First-principles data

Compound  Space group  System  Functional  Remark  Result
SiI3OH(ads) on hex. MoSi2(10-11) (Si-term.)  -  -  r²SCAN+rVV10//rev-vdW-DF2  the same calculation in rev-vdW-DF2 missed its lab check on binding energies  harmonic Gibbs free energy of adsorption at 10 Pa and 200 °C 0.59 eV; harmonic Gibbs free energy of adsorption at 10 Pa and 300 °C 0.88 eV; harmonic Gibbs free energy of adsorption at 10 Pa and 400 °C 1.16 eV
the reactant complex of the gas-phase protolysis TiF4 + HCOOH → Ti(HCOO)F3 + HF  -  singlet  ωB97X-D3(BJ)  -  Ti-F bond length (bond that breaks during the reaction) 1.82 Å; Ti-F Mayer bond order (bond broken by the reaction) 0.75; H-O bond length (bond that breaks during the reaction) 0.99 Å; H-O Mayer bond order (bond broken by the reaction) 0.91; Ti–O separation for the bond created by the reaction 2.24 Å; MBO(Ti–O) for the bond formed during the reaction 0.29
Si(111) with one H bonded to every outermost Si atom  -  etch step (*Si)3SiF + HF(g) + HF(g) → (*Si)2SiF2 + *SiH + HF(g) (HF breaking the Si-Si back bond, with a second HF as the proton's relay), 1.15 nm² cell  r²SCAN+rVV10  this method missed its lab check on barriers  activation energy from the adsorbed state 1.88 eV; ETS relative to the separated reactants 1.15 eV; energy barrier of the back reaction from the adsorbed products 2.05 eV
Ta(NH2)I4 adsorbed on the nitrogen-terminated (10-11) face of epsilon-phase TaN  -  -  RPBE//rev-vdW-DF2  the same calculation in rev-vdW-DF2 missed its lab check; some starts fell apart, so it may be short-lived  ΔEf [Ta(s), HI(g), NH3(g), H2(g) reference] -6.42 eV
the gas-phase dissociative ionization e⁻ + SiCpH → SiCp⁺ + H + 2 e⁻  -  -  B2GP-PLYP-D3(BJ)//ωB97X-D3(BJ)  not checked against measurements  thermochemical threshold Eth(0 K) 8.00 eV
clean Si-Co-Si trilayer-terminated CoSi2(111) with adsorbed SiH3Cl  -  coverage 0.91 per nm², reacted: split into SiH3 (on Co and Si) and Cl (on Co and Si), 1 Si-Cl bond opened  r²SCAN+rVV10  not checked against measurements; other products may be lower  ΔE_ads, reactive, from the gas phase (exothermic < 0) -1.51 eV
clean (0001) surface of ruthenium  -  C atom (bonded to 3 H and Si; one of 3 alike) of intact adsorbed SiMe3(NEt2), coverage 0.99 per nm²  r²SCAN ΔSCF on r²SCAN+rVV10 geometries  its lab check passed, but had no case like this; the hole is probably overscreened in this small cell; a charge-transfer final state, so the main line may lie higher  C 1s core-electron binding energy (CEBE) from EF on a scale anchored to one measured line 285.11 eV
Sr3Al2Ge2  Immm, orthorhombic  r2SCAN structure, axes a < b < c  r²SCAN + Boltzmann transport with a constant mean free path  this method missed its lab check; so anisotropic that a polycrystal's value can lie far from the mean  295 K ordinary Hall coeff. (low field, B along a, − for electrons, + for holes) 0.122 ×10⁻¹⁰ m³/C; ordinary low-field Hall coefficient RH for B ∥ b at 295 K (negative for electrons) 1.62 ×10⁻¹⁰ m³/C; low-field ordinary Hall coefficient RH at 295 K for B ∥ c 4.58 ×10⁻¹⁰ m³/C; direction-averaged ordinary low-field Hall coefficient RH at 295 K (negative for electrons) 2.11 ×10⁻¹⁰ m³/C
aqueous [VCl(OH)(H2O)4]⁺  -  octahedral, triplet  B3LYP-D4/C-PCM with no outer waters  -  largest harmonic wavenumber 3817 cm^-1
the gas-phase dissociation tBuCl⁻ (in loosely held pieces) → tBu + Cl⁻  -  parent molecule: tert-butyl chloride  ωB97M-V//ωB97X-D3(BJ)  not checked against measurements  dissociation energy at 0 K 0.32 eV
CH3C(O)CH2O* + O* → CH2C(O)CH2O* + OH* step on the (111) surface of Cu  -  -  harmonic transition-state theory on rev-vdW-DF2  this method missed its lab check on barriers  200 °C forward rate constant per site at unit coverages, log10(k/s⁻¹) 9.2; 300 °C forward rate constant per site at unit coverages, log10(k/s⁻¹) 9.6; 400 °C forward rate constant per site at unit coverages, log10(k/s⁻¹) 9.9; log10 of the site-normalized backward rate constant in s⁻¹ at unit coverages, 300 °C 9.6
electron-attachment-induced cleavage of vapor-phase BBrI2 into neutral BI2 and the atomic bromine anion  -  -  r²SCAN-D4//ωB97X-D3(BJ)  not checked against measurements  thermochemical threshold Eth(0 K) 0.72 eV
cobalt interstitial in amorphous SiOCN with 11% hydrogen  -  Fermi level at mid-gap  r²SCAN  not checked against measurements; the glass is a bond-switching model  stable charge state q 0.00 e
amorphous multicomponent oxide with In, Ga and Zn cations in a mole ratio of 1:1:2  -  Ga atom (bonded to 4 O; 2.39 Å from the defect) at interstitial H (charge -1; as a hydroxyl; nearest metals Ga at 2.4 Å, In at 2.6 Å, Zn at 2.9 Å, Ga at 3.1 Å and Ga at 3.3 Å)  r²SCAN  such values missed their lab check; a learned potential made the glass; metals trap two of the electrons, and in HSE06 such forms are almost never as stable as charge +1; includes a lasting rearrangement of the glass; the sign means little, as η is near 1  ⁷¹Ga quadrupolar coupling constant C_Q 19.1 MHz; EFG asymmetry parameter η 0.93
near-interface regular oxygen atom, a-SiO2 on a-InGaZnO4, model no. 2  -  5.7 Å into the amorphous SiO2 from interface 1, total charge +1, reaction: O-H → H on another O, sought towards the channel's middle  HSE06 + transition-state theory with a kT/h prefactor  one path at one site in one model; may include a change elsewhere in the stack; not checked against measurements  log10(kf/s⁻¹) with zero-point energy correction at 125 °C 1.4; log10(kf/s⁻¹) with zero-point energy correction at 400 °C 6.3; log10 of the ZPE-corrected reverse rate constant in s⁻¹ at 125 °C -0.6; log10 of the ZPE-corrected reverse rate constant in s⁻¹ at 400 °C 5.1
amorphous SiO2 with 4.1 OH groups/nm²  -  C atom (in C2H5Ga; bonded to 3 H and C) of the adsorbed product of the step O-H* + O-GaEt2* → (O)2GaEt* + C2H6 (earlier: GaEt3 binds at O-H and loses Et as C2H6), coverage 0.69 per nm²  r²SCAN+rVV10  one small patch, and a learned potential made the glass; the surface is metastable, as it has a lower form; the product may have lower forms  interatomic distance between bonded C and H atoms 1.09 Å; bond distance R(C–C) 1.53 Å; Δz above the uppermost heavy atom of the adsorbate-free surface -0.7 Å